Calculated properties

Q: What does r²SCAN give for GaPbO3 in P-31m?
A: The crystallographic density Dx is 6.798 g/cm3, the average nearest-neighbor distance is 1.997 angstrom, the cell length a is 5.201 angstrom, the c-axis lattice parameter is 6.777 angstrom and the average nearest-neighbor distance at the 6-coordinate Ga site is 1.973 angstrom.

Task: estimate the HSE result for Ag5H4F in R-3m.
Answer: crystallographic density Dx 8.229 g/cm3, average nearest-neighbor distance 2.144 angstrom, cell length a 3.170 angstrom, c-axis lattice parameter 39.13 angstrom and average nearest-neighbor distance at the 6-coordinate Ag site 2.262 angstrom

Task: estimate the HSE result for Ag6AsPS8 in Pm.
Answer: crystallographic density Dx 4.652 g/cm3, average nearest-neighbor distance 2.280 angstrom, cell length a 6.629 angstrom, unit-cell edge length b 7.839 angstrom, c-axis lattice parameter 6.935 angstrom and angle between the a and c axes of the conventional cell 90.09 deg

In the lab, unstrained Li2O (fluorite, Fm-3m) shows a density of 2.01 g/cm³ (X-ray).
Task: estimate the GGA-PBEsol result for alpha-lithia (+2.4% strain applied along the [110] axis).
Answer: crystallographic density Dx 2.042 g/cm3, average nearest-neighbor distance 1.971 angstrom, minimum first-shell distance around O 1.971 angstrom, longest O–X distance (X = first-shell neighbor) 2.012 angstrom and average transverse strain -0.435 %